Calculated properties

When a Cu-on-Ti substitution in rutile TiO₂ (charge -1, spin 1, about D2h symmetry, nucleus: Ti with 6 O at 1.92 to 2.04 Å, 3.52 Å from the atom with the most spin, mean of 4 alike) is calculated with PBEsol on HSE06 geometries (remark: hardly checked against measurements for such a metal), the isotropic ⁴⁷Ti hyperfine coupling a is -0.63 MHz and the axial ⁴⁷Ti hyperfine coupling b (A∥ = a + 2b) is -0.24 MHz.